Simulation summary

When LaBi2SbO6 (Cmc21) is calculated with DFT (PBEsol), the crystallographic density Dx is 8.52 g/cc.